Computed values

Crystal & System & Functional & Remark & Result \\
\hline
(101)-oriented α-cristobalite SiO₂ with a single-silanol surface concentration of 4.9 × 10¹⁴ cm⁻² & surface O atom (bonded to Si, and to Zr of the adsorbate; 0.2 Å below the adsorbate-free surface's top heavy atom) beside the adsorbed product of the step O-H* + ZrCp(NMe2)3 → O-Zr(C5H5)(NMe2)2* + HNMe2, adsorbed at a surface density of 0.61 × 10¹⁴ per cm² & r2SCAN ΔSCF on r2SCAN+rVV10 geometries & its lab check passed, but had no case like this; the product may have lower forms & core-level O 1s binding energy (from the vacuum level of the adsorbate-free surface, calibrated to one measured line) 536.39 eV; core-level O 1s binding-energy shift (relative to the substrate's own line) -1.58 eV; initial-state part of the O 1s shift (relative to the substrate's own line) -0.77 eV; final-state (screening) part of the O 1s shift (relative to the substrate's own line) -0.81 eV \\
bare monoclinic HfO2(001) & surface O atom (bonded to 2 Hf, and to Si of the adsorbate; 0.1 Å above the adsorbate-free surface's top heavy atom) beside reacted SiH4 (split into SiH3 (on Hf and O) and H (on Hf)), coverage 0.95 per nm² & HSE06 ΔSCF on r2SCAN+rVV10 geometries & its lab check passed, but had no case like this; the surface is metastable, as it has a lower form; other products may be lower & core-level O 1s binding energy (from the vacuum level of the adsorbate-free surface, calibrated to one measured line) 537.47 eV; core-level O 1s binding-energy shift (relative to the substrate's own line) 1.43 eV \\
amorphous Al₂O₃ with 7.2 F atoms/nm² & O atom (bonded to H and C; donating an H bond to F) of intact adsorbed acetylacetone (enol), adsorbed at a surface density of 0.90 × 10¹⁴ per cm² & r2SCAN ΔSCF on r2SCAN+rVV10 geometries & its lab check passed, but had no case like this; one small patch, and a learned potential made the glass; the surface is metastable, as it has a lower form & core-level O 1s binding energy (from the vacuum level of the adsorbate-free surface, calibrated to one measured line) 539.82 eV; core-level O 1s binding-energy shift (relative to the substrate's own line) 2.10 eV; initial-state part of the O 1s shift (relative to the substrate's own line) 1.53 eV; final-state (screening) part of the O 1s shift (relative to the substrate's own line) 0.57 eV \\
bare a-InGaZnO₄ & O atom (in C6H15O3Si; bonded to C and Si, and to Zn of the surface) of reacted Si(OEt)4 (split into C6H15O3Si (on O and Zn) and C2H5O (on Zn)), adsorbed at a surface density of 0.86 × 10¹⁴ per cm² & r2SCAN ΔSCF on r2SCAN+rVV10 geometries & its lab check passed, but had no case like this; one small patch, and a learned potential made the glass; other products may be lower & core-level O 1s binding energy (from the vacuum level of the adsorbate-free surface, calibrated to one measured line) 538.54 eV; core-level O 1s binding-energy shift (relative to the substrate's own line) 2.51 eV; initial-state part of the O 1s shift (relative to the substrate's own line) 1.46 eV; final-state (screening) part of the O 1s shift (relative to the substrate's own line) 1.05 eV \\
H-covered Si(100)-p(2×1) with all dimers doubly occupied (one H per dimer Si) & O atom (in C5H13O2Si; bonded to C and Si; one of 2 alike) of the adsorbed product of the step Si-H* + Si(nPr)(OMe)3 → Si-Si(nPr)(OMe)2* + MeOH, adsorbed at a surface density of 0.85 × 10¹⁴ per cm² & PBEsol ΔSCF on r2SCAN+rVV10 geometries & its lab check passed, but had no case like this; the product may have lower forms & core-level O 1s binding energy (from the vacuum level of the adsorbate-free surface, calibrated to one measured line) 536.75 eV \\
amorphous SiO2 between TaN(001) electrodes with 4.0 more O per nm² & O atom (bonded to 1 Si at 1.65 Å and 1 Ta at 1.92 Å with an angle of 156°; 2.2 Å into the amorphous SiO2 from the electrode's outer plane) in a stack & LAK ΔSCF on r2SCAN geometries & atoms' shifts narrowly missed their lab check; one small model of the interface; the oxide's binding energies are probably too high & core-level O 1s binding energy (from the Fermi level, calibrated to one measured line) 531.26 eV \\
(0001)-oriented wurtzite-phase ZnO, surface-hydroxylated to 5.6 bridging OH groups/nm² & surface O atom (bonded to H and Zn; accepting 2 H bonds from O; 0.6 Å above the adsorbate-free surface's top heavy atom) beside intact adsorbed EtOH, adsorbed at a surface density of 0.92 × 10¹⁴ per cm² & HSE06 ΔSCF on r2SCAN+rVV10 geometries & the slab has an unscreened polarization field; the slab's own field lowers the top's lines by roughly 0.2 eV against the substrate's; at best metastable, as a reacted form is lower; a bond of the surface opens & core-level O 1s binding energy (from the vacuum level of the adsorbate-free surface, calibrated to one measured line) 534.85 eV; core-level O 1s binding-energy shift (relative to the substrate's own line) 1.73 eV \\
0.25 ML O(fcc)/Ir(111)-(2×2) & O atom (bonded to C and Al, and to Ir of the surface) of intact adsorbed AlMe2(OiPr), adsorbed at a surface density of 0.98 × 10¹⁴ per cm² & r2SCAN ΔSCF on r2SCAN+rVV10 geometries & its lab check passed, but had no case like this; at best metastable, as a reacted form is lower & core-level O 1s binding energy (from the Fermi level, calibrated to one measured line) 530.55 eV \\
Si₀.₅Ge₀.₅(100)-(2×1):H with one H per dimer atom & O atom (in C2H5O2; bonded to H and C) of reacted acetic acid (turned into C2H5O2 (with H from the slab, on Si)), adsorbed at a surface density of 0.82 × 10¹⁴ per cm² & r2SCAN ΔSCF on r2SCAN+rVV10 geometries & one random arrangement of the alloy; other products may be lower & core-level O 1s binding energy (from the vacuum level of the adsorbate-free surface, calibrated to one measured line) 537.66 eV \\
pristine monoclinic ZrO₂(1̄11) & surface O atom (bonded to 2 Zr, and to C of the adsorbate; 0.1 Å above the adsorbate-free surface's top heavy atom) beside intact adsorbed Mo(CO)6, adsorbed at a surface density of 0.75 × 10¹⁴ per cm² & PBEsol ΔSCF on r2SCAN+rVV10 geometries & its lab check passed, but had no case like this & core-level O 1s binding energy (from the vacuum level of the adsorbate-free surface, calibrated to one measured line) 536.56 eV; core-level O 1s binding-energy shift (relative to the substrate's own line) 1.22 eV \\
clean C54-TiSi₂(001) & O atom (bonded to C, and to Si and Ti of the surface) of intact adsorbed acetic acid, adsorbed at a surface density of 0.64 × 10¹⁴ per cm² & r2SCAN ΔSCF on r2SCAN+rVV10 geometries & its lab check passed, but had no case like this; the thin slab distorts; the surface is metastable, as it has a lower form & core-level O 1s binding energy (from the Fermi level, calibrated to one measured line) 532.08 eV \\
O-covered Mo(110) (0.50 ML, threefold sites, 2×1) & surface O atom (bonded to H and 2 Mo; donating an H bond to O; 0.5 Å above the adsorbate-free surface's top heavy atom) beside reacted HCOOH (split into CHO2 (on Mo) and H (on O)), adsorbed at a surface density of 0.89 × 10¹⁴ per cm² & r2SCAN ΔSCF on r2SCAN+rVV10 geometries & other products may be lower & core-level O 1s binding energy (from the Fermi level, calibrated to one measured line) 531.16 eV \\